Calculated properties

Compound; Symmetry; Case; Theory; Remark; Result; observed
NbMo2C; Cmcm; on the lattice of NbV2C; PET-MAD-S 1.6 (machine-learned potential); -; wavenumber of the lowest-lying optical phonon at the Brillouin zone centre (negative if imaginary) 149.1 cm-1; -
InGaAl4P6; P3m1; -; HLE17; -; m_h* (harmonic average over directions) 0.451 m_e; -
tetragonal Ti2VNi; P4/mmm; -; vdW-DF-cx; -; "density of electronic states g(E) within roughly 0.2 eV on either side of the Fermi level 1.114 states/eV per atom; average Fermi velocity 3.010 10⁵ m/s"; -
In3Ga2AlN6; P3m1; -; PET-MAD-S 1.6 (machine-learned potential); -; E_form -0.47 eV per atom; -
diamond (C); -; +3% shear strain between [110] and [001]; SCC-DFTB (tight binding); -; calculated smallest direct gap 6.453 eV; unstrained C (diamond, Fd-3m): smallest direct gap = 7.3 eV (Γ25'v to Γ15c)
cubic Cs3SO4H; P-43m; -; DFT-r2SCAN; -; E_form -1.61 eV per atom; -
ε-TiO; -; -1.6% biaxial strain in the (10-10) plane; GFN1-xTB (tight binding); -; "density of electronic states g(E) within roughly 0.2 eV on either side of the Fermi level 0.845 states/eV per atom; E_strain 4.387 meV/atom; mean in-plane stress σ_∥ (positive = tensile) -4.932 GPa"; -
monoclinic InAl4AsPSb3; Cm; -; DFT (LDA); doubtful; effective mass of electrons 0.31 m_e; -